Simulation summary

| Crystal | Symmetry | System | Method | Remark | Result |
|---|---|---|---|---|---|
| gas-phase DI channel e⁻ + TaHF4 → 2e⁻ + TaHF3⁺ + F | - | - | ωB97M-V//ωB97X-D3(BJ) | not checked against measurements | thermochemical threshold energy at 0 K 13.69 eV |
| 4H-SiC | P6_3mc | B_{i} center, spin state with total moment 0 μB for defect charge +3 and 1 μB for defect charge +2, metastable form of the defect at charge +2 | r²SCAN | - | mass-weighted displacement ΔQ between the charge states (+3/+2) 2.67 amu^½ Å; largest displacement of an atom between the charge states (+3/+2) 0.68 Å |
| GaN(10-10) (initially clean) + 9.1 HCl(ads) per nm² | - | reaction HCl(g) → HCl(surface, split or whole), 0.99 nm² supercell | (RPA+rSE)@PBEsol//r2SCAN+rVV10 | not checked against measurements; a rebuilt layer, which a real surface needn't reach | mean reaction energy (from zero up to this coverage) -2.07 eV |
| Ti-doped polar orthorhombic ZrO2 (Pca2₁) with Ti on 6.25% of cation sites | - | in-plane cell vectors of the polar phase's (001) plane scaled by +3% biaxial strain, own orientation of lowest energy, one special quasi-random Zr30Ti2O64 cell | DFT-LDA | not checked against measurements | energy relative to the polar Pca21 film -17.3 meV per formula unit |
| elementary step NH2* → NH* + H* on the Ru/Si-terminated (110) surface of RuSi in the CsCl structure type | - | - | optB88-vdW//rev-vdW-DF2 | not checked against measurements | reaction energy (each species adsorbed separately) 0.04 eV |
| O in place of one Al atom in the top plane of the Al-terminated RuAl(100) surface | - | O relaxes off the site | BEEF-vdW on rescaled rev-vdW-DF2 geometries | the same calculation in rev-vdW-DF2 missed its lab check on pure metals; metastable, as the impurity lies lower away from the site | substitution energy (O taken from gaseous H2O minus H2, Al returned to solid Al) 2.16 eV; segregation energy (from the like site 5.8 Å deep, negative if this site is favored) -2.78 eV |
| slab model of the orthorhombic Pbcn HfO2 (101) surface (free-standing, 7 cation layers) | - | indices in the a, b, c = 4.9, 5.7, 5.2 Å setting, adsorbate-free | one-shot HSE06 on r2SCAN+rVV10 orbitals and geometries | not checked against measurements | surface energy (mean of both faces) 1.65 J/m2; energy relative to the bulk monoclinic (P21/c) phase 665.9 meV per cation; energy of the crystal that it was cut from relative to the bulk monoclinic (P21/c) phase 65.4 meV per cation |
| amorphous TiO2 with 4.1 OH/nm² | - | tetrakis(dimethylamido)hafnium adsorbed on a full inhibitor layer of aniline (bound by aniline + OH* → C6H6N* + H2O; 2.7 per nm²), less one molecule per cell,, surface cell area 1.46 nm² | transition-state theory on r2SCAN+rVV10 | not checked against measurements; one patch of a glass that a learned potential made; with estimated vibrations | Arrhenius activation energy of molecular desorption (250 °C) 2.20 eV; log10 of the prefactor of molecular desorption in s⁻¹ (250 °C) 23.0; log10 of the rate constant of molecular desorption in s⁻¹ (150 °C) -3.3; log10 of the rate constant of molecular desorption in s⁻¹ (250 °C) 1.8; log10 of the rate constant of molecular desorption in s⁻¹ (350 °C) 5.2 |
| HfN | Fm-3m | titanium impurity atoms dissolved, element-rich limits at μ_i = μ_i(pure element) or where a vacancy formation energy reaches zero, other compounds neglected | optB86b-vdW on r2SCAN geometries | not checked against measurements | equilibrium activation energy of diffusion as an interstitial, from its most stable site (Hf-rich) 9.99 eV; equilibrium activation energy of diffusion as an interstitial, from its most stable site (N-rich) 11.65 eV |
| an O vacancy with added 2 F near the interface of amorphous HfO2 on amorphous In2O3 | - | 0.0 Å into the amorphous HfO2 from interface 1 | HSE | one site in one model; a lower structure may be missing; includes a wider rearrangement of the stack; not checked against measurements | passivation reaction energy (negative if exothermic) exchanging atoms with F2 molecules (Fermi level at mid-gap of amorphous In2O3) -5.20 eV; passivation reaction energy (negative if exothermic) from 2 HF, releasing H2 (Fermi level at mid-gap of amorphous In2O3) 0.61 eV |
| gaseous Mo(O2CH)3⁺ | - | triplet, cation of: tris(formato)molybdenum | ωB97X-D3(BJ) | - | zero-point energy 1.995 eV |
| reaction RuCp(CO)* → Ru(Cp)* + CO* on Ru(10-11) | - | - | r2SCAN+rVV10//rev-vdW-DF2 | this method puts whole depositions too far uphill | reaction energy (each species adsorbed separately) 0.05 eV |
| a-Si3N4 with 4.3 NH2/nm² and 4.3 NH/nm² | - | reaction [C5H7O2]* + RuCpEt(CO)2 → [C5H7O2]Ru(C5H5)Et(CO)* + CO (RuCpEt(CO)2 = dicarbonyl(cyclopentadienyl)(ethyl)ruthenium) at a full inhibitor layer of acetylacetone (enol) (bound by Hacac + NH2* → C5H7O2* + NH3; 3.4 per nm²), less one molecule per cell,, surface cell area 1.16 nm², p = 10 Pa | transition-state theory on rev-vdW-DF2//r2SCAN+rVV10 | not checked against measurements; an unconfirmed saddle; its edge-sharing tetrahedra may be unusually reactive; one patch of a glass that a learned potential made; the separated products may be too high; the slab has a lower form; with estimated vibrations | log10 of the net rate per site in s⁻¹, ignoring competing reactions (150 °C) -22.2; log10 of the net rate per site in s⁻¹, ignoring competing reactions (250 °C) -18.5; log10 of the net rate per site in s⁻¹, ignoring competing reactions (350 °C) -15.9 |
| decomposition of surface-bound SiF(CH3)3 to surface-bound Si(CH3)3 and fluorine adatom on Ir(111) | - | - | RPBE//rev-vdW-DF2 | - | energy of the transition state relative to the gas-phase reactant 1.99 eV |
| amorphous indium gallium zinc oxide with an atomic ratio of In:Ga:Zn = 1:3:6 | - | O atom (bonded to 1 Ga and 2 Zn; 2.47 Å from the defect) at an O vacancy holding two H (charge 0; as two H on metals; the missing O was bonded to 1 In, 1 Ga and 2 Zn; nearest metals Ga at 1.8 Å, Zn at 1.8 Å, Zn at 2.5 Å, In at 2.9 Å and Zn at 3.5 Å) | r²SCAN | such values missed their lab check; a learned potential made the glass; includes a lasting rearrangement of the glass | quadrupole coupling C_Q of ¹⁷O 5.57 MHz; field-gradient asymmetry η 0.31 |
| reaction MoH2Cp2* + O* → MoH2(cyclo[CCHCHCHCH])(Cp)* + OH* on Mo(110) | - | - | optB88-vdW//rev-vdW-DF2 | the same calculation in rev-vdW-DF2 missed its lab check; a lower minimum lies just before the saddle; the top lies below the separated reactants or products | activation barrier from the separately adsorbed reactants -0.03 eV |
| amorphous Al2O3 with 7.2 OH/nm² | - | reaction O-H* + AlMe2(OiPr) → O-AlMe(OiPr)* + CH4 (AlMe2(OiPr) = isopropoxodimethylaluminium) at a full inhibitor layer of (dimethylamino)trimethylsilane (bound by SiMe3(NMe2) + H* → SiC3H9* + C2H7N; 2.7 per nm²), surface cell area 1.11 nm², p = 10 Pa | transition-state theory on ωB97M-V//r2SCAN+rVV10 | not checked against measurements; one patch of a glass that a learned potential made; the slab has a lower form; with estimated vibrations | log10 of the rate constant of the reaction from the adsorbed state in s⁻¹ (250 °C) 1.0 |
| clean W(110) surface | - | reaction [C2H3O2]* + MoCl5 → Cl* + [C2H3O2]MoCl4* at a full inhibitor layer of acetic acid (bound by AcOH → C2H3O2* + ½ H2; 7.4 per nm²), surface cell area 1.48 nm² | r2SCAN+rVV10 | not checked against measurements | transition-state energy (relative to the separated reactants) 1.05 eV; reaction energy (from the separated reactants to the adsorbed products) -0.84 eV |
| amorphous indium gallium zinc oxide with an atomic ratio of In:Ga:Zn = 3:1:2 | - | Zn atom (bonded to 4 O; 3.58 Å from the defect) at an O vacancy holding one H (charge -1; as H on metal; the missing O was bonded to 3 In and 1 Zn; nearest metals Zn at 1.7 Å, In at 2.1 Å, In at 2.4 Å, In at 2.5 Å and In at 3.5 Å) | HSE06 on r2SCAN geometries | such values missed their lab check; a learned potential made the glass; it may ionize in a larger cell; metals trap two of the electrons, and in HSE06 such forms are almost never as stable as charge +1 | quadrupole coupling C_Q of ⁶⁷Zn -27.0 MHz |
| one fluorine atom replacing silicon in the outermost plane of the silicon-terminated (111) face of TiSi2 in the C54 structure | - | unit cell with a < b < c, F leaves the site during geometry optimization | BEEF-vdW on rescaled rev-vdW-DF2 geometries | the same calculation in rev-vdW-DF2 missed its lab check on pure metals; the clean surface is partly reconstructed | substitution energy (F taken from gaseous HF minus ½ H2, Si returned to solid Si) -0.91 eV; segregation energy (from the like site 4.4 Å deep, negative if this site is favored) -3.00 eV |
| D019 Mg0.75Cd0.25 | - | relaxed using the r2SCAN functional | r2SCAN with spin–orbit coupling + Boltzmann transport with a constant relaxation time | the same calculation in r2SCAN missed its lab check on Hall coefficients for a constant mean free path | ordinary weak-field Hall coefficient at 295 K (negative if electron-like) (field along a) 1.93 ×10⁻¹⁰ m³/C; ordinary weak-field Hall coefficient at 295 K (negative if electron-like) (field along c) 1.16 ×10⁻¹⁰ m³/C; ordinary weak-field Hall coefficient at 295 K (negative if electron-like) (averaged over directions) 1.67 ×10⁻¹⁰ m³/C |
| H12Si108 model of a-Si:H with 10% H | - | reaction Si-Si + NH3 → Si-NH2 + H-Si of one molecule with one Si-Si bond, at one 2.48 Å bond picked for a low transition state, with the attacked Si bonded to 1 H and 3 Si, and the leaving Si to 4 Si at angles of 101°, 118° and 126° to the bond | transition-state theory on r2SCAN+rVV10 | not checked against measurements; a learned potential made the glass; other bonds change too; the highest of 2 saddles; includes the molecule's move from another atom, where it may react more easily; rough, as the saddle's unstable mode wasn't resolved; no tunnelling or back reaction | log10 of the prefactor in s⁻¹ (including the zero-point term, 25 °C) 12.6; log10 of the rate constant in s⁻¹ (once the molecule is beside the bond, 400 °C) 1.6; log10 of the prefactor in s⁻¹ (including the zero-point term, 400 °C) 12.6; log10 of the rate constant in s⁻¹ (once the molecule is beside the bond, 900 °C) 6.3; log10 of the prefactor in s⁻¹ (including the zero-point term, 900 °C) 12.6 |
| low-density amorphous InGaZnO4 (4.75 g/cm³) | - | Ga atom (bonded to 5 O at 1.83 to 2.21 Å), no defects, quench #7 | HSE06 on r2SCAN geometries | such values missed their lab check; a learned potential made the glass | quadrupole coupling C_Q of ⁷¹Ga -28.0 MHz |
| baddeleyite (ZrO2) | - | H_{O} center, 4e site, 3 Zr + 1 O neighbors, mean distance 2.21 Å | r2SCAN with HSE06 band edges + a polaron self-interaction correction | a charge may not be stable; such peaks were too low in GaN; this method missed its lab check on levels | emission peak if radiative (hole capture at charge 0) 3.85 eV |